Simulation summary

Within r2SCAN+rVV10, tricarbonyl(trimethylenemethane)ruthenium adsorbed on a full inhibitor layer of hexafluoroacetylacetone (enol) (bound by Hhfac → C5HO2F6* + ½ H2; 2.7 per nm²), less one molecule per cell, on clean Cu(111) (1.48 nm² cell) (remark: the inhibitors move aside, over an unknown barrier) is found to have a nearest-neighbour distance from the molecule's C to surface Cu of 2.08 angstrom, a Δz of the precursor's Ru from the undisturbed layer's top heavy atom, positive above it of -2.6 angstrom and a q<sub>Bader</sub> of the adsorbed molecule of -0.54 e.